Calculated properties

According to DFT-PBEsol, Ag₆InSn (space group P4/mmm, No. 123) has a computed Eg of 0.00 eV.
At the WC level, the (001) surface of AuAl (space group Pnma) (6.3 Å film) shows a computed Eg of 0.00 eV. As measured, bulk AuAl (phase not stated) has a band gap of 0 eV (metallic, no gap).
According to HSE06@PBE, a freestanding sheet of Sb₂Se₃ has a computed Eg of 1.29 eV.
According to rSCAN, B1 PbSe has a computed Eg of 0.70 eV. Experimentally, it has a band gap of 0.26 eV (NaCl type, at L).
At the PBE+D3(BJ) level, HfZrMo₂S₈ (space group Pm, No. 6) shows a computed Eg of 0.00 eV.
According to DFT-r2SCAN, TaGa3 (space group I4/mmm) has a computed Eg of 0.00 eV.
According to DFT-PBEsol, the (100) facet of RuSe₂ (space group Pnnm, No. 58) (d_slab = 9.8 Å) has a computed Eg of 0.00 eV. In experiments on bulk RuSe2 (pyrite, Pa-3), the optical gap is 1.0 eV (polycrystal).
At the r2SCAN+rVV10 level, CoWP (space group Pnma) shows a computed Eg of 0.00 eV.
According to DFT (LDA), the (101) facet of Bi₂O₂Se (space group I4/mmm, No. 139) (d_slab = 11.1 Å) has a computed Eg of 1.30 eV.
According to DFT-HSE06, KLi₄NbO₅ (space group P1̄, No. 2) has a computed Eg of 5.65 eV.
At the PBE+D3 level, a freestanding sheet of In₆Se₅S (space group Cm, No. 8) (1L) shows a computed Eg of 1.62 eV.
At the HSEsol level, YSc₂N₃ (space group Immm, No. 71) shows a computed Eg of 0.84 eV.